EV93 predicts that MgCd2Te3 (Cc) has a hole mass (harmonic mean over directions) of 0.332 m_e.
DFT (r2SCAN) gives zircon-type LuVO4 (I4_1/amd) (+1% uniaxial strain along [110], other dimensions held) (remark: doubtful) a hole mass (harmonic mean over directions) of 6.376 m_e.
mTASK predicts that Rb2SiAsP (Ima2) (on the lattice of K2SiAsP) has a hole mass (harmonic mean over directions) of 0.920 m_e.
rev-vdW-DF2 predicts that Sr10N4SeS3 (P1) has a hole mass (harmonic mean over directions) of 1.974 m_e.
PBEsol+D3 predicts that Ba2BiSb3Se8 (Cm) has a hole mass (harmonic mean over directions) of 0.548 m_e.
TASK predicts that Kr (P6_3/mmc) (-1% uniaxial strain along [1-100]) (remark: doubtful) has a hole mass (harmonic mean over directions) of 3.918 m_e.
DFT (r2SCAN) predicts that Cu2CdSiTe4 (Ama2) has a hole mass (harmonic mean over directions) of 0.198 m_e, a median energy of the optical transitions of 3.494 eV and an energy relative to the I-42m order of 29.51 meV/atom.
vdW-DF gives NaLiZnO2 (P3m1) (-1.2% uniaxial strain along [0001]) (remark: doubtful) a hole mass (harmonic mean over directions) of 1.220 m_e.
DFT (r2SCAN) gives R-Nb2O5 (C2/m) (-1% biaxial strain in the (010) plane) a hole mass (harmonic mean over directions) of 1.899 m_e, an energy relative to the unstrained cell of 2.837 meV/atom and a mean in-plane stress, positive in tension of -3.017 GPa.
DFT (r2SCAN) gives CsRbH2Cl4 (I422) (remark: doubtful) a hole mass (harmonic mean over directions) of 1.556 m_e.
TASK gives LiAgSc2Se4 (I-4) (remark: doubtful) a hole mass (harmonic mean over directions) of 2.103 m_e.
DFT (r2SCAN) predicts that Na2Se5 (C2/m) has a hole mass (harmonic mean over directions) of 0.417 m_e.
DFT-PBEsol gives Mg2SnS4 (P-3m1) a hole mass (harmonic mean over directions) of 0.616 m_e, a shear modulus (Hill average) of 23.94 GPa, a Young's modulus (Hill average) of 62.36 GPa, an elastic constant C11 of 77.25 GPa and an elastic constant C12 of 37.27 GPa.
rVV10 gives C14H12N2O4 (P-1) (remark: doubtful) a hole mass (harmonic mean over directions) of 3.995 m_e.
mBJ gives BaSr2Ti3O9 (P-3m1) (+1.6% uniaxial strain along [11-20]) (remark: doubtful: the result may have an error that comes from the set-up or the analysis) a hole mass (harmonic mean over directions) of 1.425 m_e.
SCAN predicts that CsSbF4 (C2) (on the lattice of CsAsF4) (remark: doubtful) has a hole mass (harmonic mean over directions) of 3.881 m_e.
DFT-PBEsol predicts that YTaO4 (Cmc21) (+3% uniaxial strain along [001]) (remark: doubtful) has a hole mass (harmonic mean over directions) of 2.891 m_e.
r2SCAN+rVV10 gives C4H9N (P2_1/c) (+4.5% shear strain between [100] and [010]) (remark: doubtful: the cell may not be fully relaxed) a hole mass (harmonic mean over directions) of 2.985 m_e.
r2SCAN+rVV10 predicts that Pb3Sb2O8 (C2/m) has a hole mass (harmonic mean over directions) of 1.382 m_e.
BEEF-vdW predicts that KHCl2 (P2_1/m) has a hole mass (harmonic mean over directions) of 2.528 m_e.
DFT-PBEsol gives CuC2N3 (Pnma) (+2% biaxial strain in the (001) plane) (remark: doubtful) a hole mass (harmonic mean over directions) of 1.065 m_e.
DFT-PBEsol predicts that CsSe3 (P-1) has a hole mass (harmonic mean over directions) of 1.724 m_e.
r2SCAN+D3(BJ) predicts that AsS3F (Pc) has a hole mass (harmonic mean over directions) of 0.552 m_e.
DFT (r2SCAN) predicts that MgGa2Se4 (P-42m) (on the lattice of MgIn2Se4) (remark: doubtful) has a hole mass (harmonic mean over directions) of 0.602 m_e.
r2SCAN+D3(BJ) predicts that C9H8BrNO2 (P-1) (at 8 GPa) has a hole mass (harmonic mean over directions) of 0.723 m_e.
MS-PBEl predicts that ScB4N5 (I-4) has a hole mass (harmonic mean over directions) of 1.580 m_e.
DFT-PBEsol predicts that InGeP (P3m1) (on the lattice of AlGeP) has a hole mass (harmonic mean over directions) of 0.126 m_e and a median energy of the optical transitions of 3.990 eV.
r2SCAN+D3(BJ) predicts that C8H12N4 (P-1) (+2.4% uniaxial strain along [001], other dimensions held) (remark: doubtful) has a hole mass (harmonic mean over directions) of 8.227 m_e.
DFT (r2SCAN) predicts that Sr2Ta2O7 (Cmc2_1) (-1.5% uniaxial strain along [010]) (remark: doubtful) has a hole mass (harmonic mean over directions) of 2.307 m_e.
DFT (r2SCAN) gives Li2CuPS4 (Pc) a hole mass (harmonic mean over directions) of 1.497 m_e.
DFT (r2SCAN) predicts that BeFeSi (I4mm) has a hole mass (harmonic mean over directions) of 0.382 m_e.
r2SCAN+D3(BJ) predicts that C22H32Te4 (P-1) has a hole mass (harmonic mean over directions) of 1.119 m_e, a shear modulus (Hill average) of 4.34 GPa, a Young's modulus (Hill average) of 11.40 GPa and a Poisson's ratio (Hill average) of 0.313.